Calculated properties

Sc2AlIn3N6 (space group C2/m) by DFT-PBE (remark: doubtful: it includes the strain energy of another functional's geometry) => formation energy from the elements -0.7 eV/atom
GaAl3PSbAs2 (space group Amm2) by rSCAN (remark: doubtful: it includes the strain energy of another functional's geometry) => formation energy from the elements -0.5 eV/atom
TaWN2 (space group P-6m2) by PET-MAD-S 1.6 (machine-learned potential) => formation energy from the elements -0.7 eV/atom
ordered Sn0.375Si0.625 (space group P-43m) by DFT-PBEsol => formation energy from the elements 0.1 eV/atom
ordered Hf2.5Zr0.5N4 (space group I-4) by PET-OMat-S (machine-learned potential) => formation energy from the elements -1.5 eV/atom
InGaAsBi (space group R3m) by DFT-PBEsol => formation energy from the elements 0.0 eV/atom
FeNbSe4 (space group Cm), 2D sheet, layer number N = 1 by r2SCAN+rVV10 (remark: doubtful: it includes the strain energy of another functional's geometry) => formation energy from the elements -0.5 eV/atom
ordered Sn0.25Ge0.75O2 (space group C2/m) by MACE-MPA-0 (machine-learned potential) => formation energy from the elements -1.8 eV/atom
TiWSn4 (space group Fdd2) by PBEsol+SOC (remark: doubtful: it includes the strain energy of another functional's geometry) => formation energy from the elements -0.1 eV/atom
Ba2PtH6 (space group Cmce) by DFT-PBE (remark: doubtful: it includes the strain energy of another functional's geometry) => formation energy from the elements -0.6 eV/atom
chalcopyrite cadmium tin arsenide by r2SCAN+D3(BJ) (remark: doubtful: it includes the strain energy of another functional's geometry) => formation energy from the elements -0.2 eV/atom; vs measured: formation enthalpy = -60.7 kJ/mol
ordered GeS0.25Se0.75 (space group Pmc2_1) by PET-MAD-S 1.6 (machine-learned potential) (remark: doubtful: it includes the strain energy of another functional's geometry) => formation energy from the elements -0.2 eV/atom
YLu3Ni4Sb4 (space group P-43m) by DFT-r2SCAN => formation energy from the elements -1.0 eV/atom
ordered Cd0.75Zn0.25O (space group C2/m) by DFT-r2SCAN => formation energy from the elements -1.3 eV/atom
ordered K2Se2.5S0.5 (space group Cm) by DFT-PBEsol => formation energy from the elements -0.8 eV/atom
Nb5Se2S2 (space group C2/m) by optB88-vdW (remark: doubtful: it includes the strain energy of another functional's geometry) => formation energy from the elements -0.8 eV/atom
Ag4AlGa3Se4Te4 (space group C2) by PET-OMat-S+D3(BJ) (machine-learned potential) => formation energy from the elements -0.3 eV/atom
InAlGaSbAs2 (space group C2) by DFT-PBEsol => formation energy from the elements -0.2 eV/atom
Ni3PdSi4 (space group Pm) by DFT (LDA) (remark: doubtful: it includes the strain energy of another functional's geometry) => formation energy from the elements -0.6 eV/atom
AlB2-type yttrium diboride (space group P6/mmm) by PET-OMat-S (machine-learned potential) => formation energy from the elements -0.6 eV/atom
SiSb2O7 (space group P6_3/m) by DFT-PBEsol => formation energy from the elements -1.3 eV/atom
TiTaCo2Si2 (space group Pmn2_1) by DFT-PBE (remark: doubtful: it includes the strain energy of another functional's geometry) => formation energy from the elements -0.8 eV/atom
Sc2InAl3N6 (space group P31m) by PET-OMat-S (machine-learned potential) => formation energy from the elements -1.2 eV/atom
HfSnS2Se2 (space group Pm), 2D sheet, layer number N = 1 by r2SCAN+rVV10 (remark: doubtful: it includes the strain energy of another functional's geometry) => formation energy from the elements -1.0 eV/atom